First-principles data

- C1 In1 La1 Ti2 (space group P4/mmm, tetragonal), using the LaTi2AlC cell parameters: HSE06 calculated band gap 0.00 eV
- As1 Ga2 In5 Sb6 (space group R3m, rhombohedral): PET-OMAD-S (machine-learned potential) bulk modulus 45 GPa
- Al2 Ga1 N6 Sc3 (space group P-3m1, trigonal): GGA-PBEsol (remark: without LO-TO splitting) top optical phonon 737 cm⁻¹
- Ge1 Si1 Sn1 (space group Imm2, orthorhombic): PET-OMat-S (machine-learned potential) (remark: doubtful) volume 21.4 Å³ per atom